First-principles data

| crystal | symmetry | system | functional | remark | result |
|---|---|---|---|---|---|
| caesium silver indium chloride (Cs2AgInCl6) | I4/mmm, No. 139 | Se substitutional on Cl, 1 in 18 | r²SCAN+D4 | - | substitution energy 2.99 eV |
| MgCd3S2Se2 | Amm2 | Sb substituting for Se, 1 in 8 | DFT-r2SCAN | - | calculated gap between filled and empty levels 0.000 eV |
| Mg$_2$Zn$_6$S$_7$Se | No. 8 | neutral S-site vacancy (V$_{S}$) (site 4 of 7), supercell size: 32 atoms, reference: pure elements | DFT-PBEsol | - | defect formation energy 3.83 eV |
| Mo$_4$Cr$_5$ | No. 139 | neutral Mo-site vacancy (V$_{Mo}$), 27-atom supercell, Mo-rich conditions | SCAN | doubtful: it includes the strain energy of another functional's geometry | defect formation energy 3.08 eV |
| AuCu$_2$In | No. 119 | neutral Au-site vacancy (V$_{Au}$), 36-atom supercell | optPBE-vdW | - | density of states within about 0.4 eV of the Fermi level 0.302 states/eV per atom |
| stannite Cu$_2$ZnGeSe$_4$ | - | vanadium atom occupying a Cu lattice site, 1 of 8 replaced | DFT-r2SCAN | doubtful: the moment doesn't fit the electron count, so bands are partly filled on this k-mesh | calculated gap between filled and empty levels 0.000 eV |
| Ba$_2$NH | No. 160 | neutral H-site vacancy (V$_{H}$), 28-atom supercell | DFT (LDA) | doubtful: a missing or small moment may come from starting with too little spin, or none | calculated widest gap near the Fermi level 1.290 eV; calculated gap between filled and empty levels 0.000 eV |
| ScBiS3 | P21/m | (100) surface, 12.2 Å film | DFT-r2SCAN | - | surface energy 0.57 J/m2 |